Relaxed structures from a DFT study of the solute Ru on the (110) surface of W (Im-3m); unreconstructed, with the step along [1-11], on the vicinal (5 4 -1) surface with terraces 11.6 Å wide, one Ru per 8.2 Å of step

They can include metastable forms, forms that only their symmetry keeps from distorting, and reference structures, such as a clean host or a free molecule. Many lattices were held, and may come from another functional.

A slab (1 Ru and 68 W atoms), relaxed in PBEsol with the first 33 atoms held:
69
Lattice="8.2008 0 0 0 11.8105 0 0 0 24.7" pbc="T T F"
W 0.911 7.592 5.492
W 3.645 7.592 5.492
W 6.378 7.592 5.492
W 1.822 10.123 5.979
W 4.556 10.123 5.979
W 7.29 10.123 5.979
W 0 0.844 6.466
W 2.734 0.844 6.466
W 5.467 0.844 6.466
W 0.911 3.374 6.954
W 3.645 3.374 6.954
W 6.378 3.374 6.954
W 1.822 5.905 7.441
W 4.556 5.905 7.441
W 7.29 5.905 7.441
W 0 8.436 7.928
W 2.734 8.436 7.928
W 5.467 8.436 7.928
W 0.911 10.967 8.415
W 3.645 10.967 8.415
W 6.378 10.967 8.415
W 1.822 1.687 8.902
W 4.556 1.687 8.902
W 7.29 1.687 8.902
W 0 4.218 9.389
W 2.734 4.218 9.389
W 5.467 4.218 9.389
W 0.911 6.749 9.876
W 3.645 6.749 9.876
W 6.378 6.749 9.876
W 1.822 9.28 10.363
W 4.556 9.28 10.363
W 7.29 9.28 10.363
W 2.734 11.809 10.842
W 5.467 11.809 10.843
W 0 11.809 10.852
W 0.902 2.539 11.317
W 3.634 2.538 11.32
W 6.364 2.544 11.313
W 1.787 5.087 11.847
W 4.52 5.086 11.846
W 7.255 5.084 11.847
W 2.696 7.6 12.331
W 5.431 7.603 12.333
W 8.159 7.602 12.334
W 0.909 10.113 12.782
W 3.635 10.127 12.804
W 6.373 10.124 12.797
W 1.82 0.838 13.276
W 4.557 0.83 13.274
W 7.285 0.853 13.261
W 2.717 3.369 13.76
W 5.455 3.372 13.758
W 8.19 3.37 13.758
W 0.886 5.932 14.311
W 3.624 5.929 14.311
W 6.362 5.926 14.31
W 1.819 8.466 14.657
W 4.562 8.465 14.679
W 7.284 8.452 14.679
Ru 8.188 11.007 15.056
W 2.733 10.99 15.172
W 5.457 10.972 15.168
W 0.956 1.648 15.635
W 3.668 1.634 15.621
W 6.415 1.653 15.594
W 1.87 4.119 16.029
W 4.611 4.111 16.025
W 7.351 4.111 16.032

A slab (1 Ru and 68 W atoms), relaxed in PBEsol with the first 33 atoms held:
69
Lattice="8.2008 0 0 0 11.8105 0 0 0 24.7" pbc="T T F"
W 0.911 7.592 5.492
W 3.645 7.592 5.492
W 6.378 7.592 5.492
W 1.822 10.123 5.979
W 4.556 10.123 5.979
W 7.29 10.123 5.979
W 0 0.844 6.466
W 2.734 0.844 6.466
W 5.467 0.844 6.466
W 0.911 3.374 6.954
W 3.645 3.374 6.954
W 6.378 3.374 6.954
W 1.822 5.905 7.441
W 4.556 5.905 7.441
W 7.29 5.905 7.441
W 0 8.436 7.928
W 2.734 8.436 7.928
W 5.467 8.436 7.928
W 0.911 10.967 8.415
W 3.645 10.967 8.415
W 6.378 10.967 8.415
W 1.822 1.687 8.902
W 4.556 1.687 8.902
W 7.29 1.687 8.902
W 0 4.218 9.389
W 2.734 4.218 9.389
W 5.467 4.218 9.389
W 0.911 6.749 9.876
W 3.645 6.749 9.876
W 6.378 6.749 9.876
W 1.822 9.28 10.363
W 4.556 9.28 10.363
W 7.29 9.28 10.363
W 0.002 0.001 10.847
W 2.734 11.809 10.846
W 5.467 11.809 10.843
W 0.901 2.542 11.32
W 3.634 2.538 11.315
W 6.368 2.539 11.318
W 1.777 5.083 11.838
W 7.261 5.085 11.85
W 4.515 5.086 11.851
W 2.69 7.592 12.332
W 5.435 7.598 12.329
W 8.16 7.611 12.316
W 0.905 10.116 12.801
W 3.636 10.117 12.8
W 6.372 10.118 12.798
W 1.824 0.835 13.279
W 4.557 0.837 13.275
W 7.292 0.831 13.275
W 2.717 3.38 13.743
W 5.457 3.375 13.755
W 8.178 3.363 13.757
Ru 0.912 5.931 14.271
W 3.651 5.93 14.309
W 6.369 5.922 14.296
W 1.83 8.431 14.667
W 4.568 8.443 14.673
W 7.302 8.444 14.664
W 2.719 10.973 15.166
W 5.453 10.986 15.164
W 8.195 10.974 15.16
W 0.957 1.677 15.629
W 3.67 1.667 15.616
W 6.412 1.669 15.619
W 4.613 4.131 16.026
W 7.326 4.13 16.018
W 1.87 4.17 15.97

A slab (1 Ru and 68 W atoms), relaxed in PBEsol with the first 33 atoms held:
69
Lattice="8.2008 0 0 0 11.8105 0 0 0 24.7" pbc="T T F"
W 0.911 7.592 5.492
W 3.645 7.592 5.492
W 6.378 7.592 5.492
W 1.822 10.123 5.979
W 4.556 10.123 5.979
W 7.29 10.123 5.979
W 0 0.844 6.466
W 2.734 0.844 6.466
W 5.467 0.844 6.466
W 0.911 3.374 6.954
W 3.645 3.374 6.954
W 6.378 3.374 6.954
W 1.822 5.905 7.441
W 4.556 5.905 7.441
W 7.29 5.905 7.441
W 0 8.436 7.928
W 2.734 8.436 7.928
W 5.467 8.436 7.928
W 0.911 10.967 8.415
W 3.645 10.967 8.415
W 6.378 10.967 8.415
W 1.822 1.687 8.902
W 4.556 1.687 8.902
W 7.29 1.687 8.902
W 0 4.218 9.389
W 2.734 4.218 9.389
W 5.467 4.218 9.389
W 0.911 6.749 9.876
W 3.645 6.749 9.876
W 6.378 6.749 9.876
W 1.822 9.28 10.363
W 4.556 9.28 10.363
W 7.29 9.28 10.363
W 0.001 0 10.843
W 5.469 0 10.842
W 2.734 11.809 10.844
W 0.9 2.542 11.317
W 3.637 2.539 11.314
W 6.372 2.54 11.322
W 4.526 5.085 11.843
W 1.788 5.083 11.857
W 7.259 5.085 11.852
W 2.698 7.596 12.33
W 5.434 7.6 12.329
W 8.168 7.601 12.328
W 0.903 10.123 12.795
W 3.637 10.123 12.798
W 6.368 10.124 12.798
W 1.823 0.845 13.272
W 4.559 0.839 13.27
W 7.293 0.843 13.276
W 2.734 3.372 13.742
W 5.455 3.379 13.762
W 8.193 3.377 13.76
W 0.892 5.948 14.331
W 3.627 5.914 14.298
W 6.361 5.92 14.318
W 4.561 8.444 14.67
W 1.822 8.451 14.676
W 7.299 8.455 14.677
W 2.717 10.989 15.159
W 5.459 10.978 15.157
W 8.196 10.982 15.168
W 0.929 1.655 15.623
W 3.675 1.667 15.597
W 6.413 1.674 15.62
Ru 1.854 4.112 15.942
W 4.602 4.129 16.033
W 7.32 4.12 16.032

A slab (1 Ru and 69 W atoms), relaxed in PBEsol with the first 33 atoms held:
70
Lattice="8.2008 0 0 0 11.8105 0 0 0 24.7" pbc="T T F"
W 0.911 7.592 5.492
W 3.645 7.592 5.492
W 6.378 7.592 5.492
W 1.822 10.123 5.979
W 4.556 10.123 5.979
W 7.29 10.123 5.979
W 0 0.844 6.466
W 2.734 0.844 6.466
W 5.467 0.844 6.466
W 0.911 3.374 6.954
W 3.645 3.374 6.954
W 6.378 3.374 6.954
W 1.822 5.905 7.441
W 4.556 5.905 7.441
W 7.29 5.905 7.441
W 0 8.436 7.928
W 2.734 8.436 7.928
W 5.467 8.436 7.928
W 0.911 10.967 8.415
W 3.645 10.967 8.415
W 6.378 10.967 8.415
W 1.822 1.687 8.902
W 4.556 1.687 8.902
W 7.29 1.687 8.902
W 0 4.218 9.389
W 2.734 4.218 9.389
W 5.467 4.218 9.389
W 0.911 6.749 9.876
W 3.645 6.749 9.876
W 6.378 6.749 9.876
W 1.822 9.28 10.363
W 4.556 9.28 10.363
W 7.29 9.28 10.363
W 2.735 0 10.848
W 0.001 11.807 10.848
W 5.466 11.807 10.849
W 0.902 2.537 11.321
W 3.635 2.535 11.319
W 6.375 2.531 11.323
W 1.796 5.083 11.836
W 4.543 5.07 11.808
W 7.267 5.081 11.835
W 2.699 7.604 12.335
W 5.434 7.6 12.322
W 8.173 7.612 12.336
W 0.899 10.134 12.799
W 3.628 10.12 12.815
W 6.363 10.119 12.804
W 1.822 0.843 13.282
W 4.554 0.837 13.285
W 7.284 0.836 13.281
W 2.726 3.383 13.757
W 5.458 3.374 13.751
W 8.194 3.375 13.764
W 3.666 5.917 14.249
W 0.882 5.932 14.313
W 6.384 5.921 14.284
W 4.549 8.445 14.729
W 7.274 8.459 14.673
W 1.813 8.46 14.758
W 2.721 10.985 15.178
W 5.437 10.97 15.173
W 8.193 10.995 15.158
W 0.944 1.67 15.639
W 3.676 1.694 15.642
W 6.398 1.673 15.628
W 7.325 4.123 16.037
W 4.601 4.176 16.033
W 1.858 4.182 16.061
Ru 2.726 6.652 16.338

A slab (1 Ru and 69 W atoms), relaxed in PBEsol with the first 33 atoms held:
70
Lattice="8.2008 0 0 0 11.8105 0 0 0 24.7" pbc="T T F"
W 0.911 7.592 5.492
W 3.645 7.592 5.492
W 6.378 7.592 5.492
W 1.822 10.123 5.979
W 4.556 10.123 5.979
W 7.29 10.123 5.979
W 0 0.844 6.466
W 2.734 0.844 6.466
W 5.467 0.844 6.466
W 0.911 3.374 6.954
W 3.645 3.374 6.954
W 6.378 3.374 6.954
W 1.822 5.905 7.441
W 4.556 5.905 7.441
W 7.29 5.905 7.441
W 0 8.436 7.928
W 2.734 8.436 7.928
W 5.467 8.436 7.928
W 0.911 10.967 8.415
W 3.645 10.967 8.415
W 6.378 10.967 8.415
W 1.822 1.687 8.902
W 4.556 1.687 8.902
W 7.29 1.687 8.902
W 0 4.218 9.389
W 2.734 4.218 9.389
W 5.467 4.218 9.389
W 0.911 6.749 9.876
W 3.645 6.749 9.876
W 6.378 6.749 9.876
W 1.822 9.28 10.363
W 4.556 9.28 10.363
W 7.29 9.28 10.363
W 8.2 0.002 10.839
W 5.462 11.806 10.842
W 2.733 11.806 10.85
W 0.907 2.541 11.314
W 3.637 2.536 11.316
W 6.371 2.536 11.315
W 1.797 5.08 11.838
W 4.536 5.077 11.841
W 7.262 5.088 11.84
W 2.724 7.585 12.294
W 5.45 7.604 12.328
W 8.182 7.606 12.337
W 0.902 10.122 12.806
W 3.633 10.109 12.805
W 6.373 10.128 12.805
W 1.813 0.837 13.283
W 4.545 0.834 13.274
W 7.272 0.866 13.25
W 2.723 3.371 13.754
W 5.45 3.379 13.757
W 8.188 3.379 13.753
W 0.91 5.917 14.284
W 3.641 5.935 14.283
W 6.379 5.946 14.306
W 1.856 8.412 14.715
W 4.597 8.453 14.677
W 7.333 8.465 14.755
W 2.675 10.95 15.234
W 5.413 10.992 15.165
W 8.152 11.024 15.213
W 3.665 1.649 15.625
W 0.948 1.687 15.626
W 6.403 1.669 15.601
W 1.9 4.137 16.025
W 4.62 4.134 16.024
W 7.354 4.126 16.023
Ru 0.918 9.414 16.694
